Computed values

formula & space group & case & method & result \\
\hline
Zn3Al & I4/mmm & - & DFT (r2SCAN) & bulk resistivity at room temperature 4.5 μΩ-cm \\
Al$_{2}$CuTa & P4/mmm & lattice fixed to that of TaCuGa$_{2}$ & DFT (r2SCAN) & computed band gap E$_{g}$ 0.00 eV \\
Sn$_{2}$Cu$_{4}$Se$_{3}$STe$_{2}$ & P1 & - & MACE-MPA-0+D3(BJ) (machine-learned potential) & atomic volume 23.9 Å³/atom \\
CrAlCl6 & R-3 & - & DFT-PBEsol & lowest zone-centre optic mode frequency (negative when imaginary) 114.3 cm^-1 \\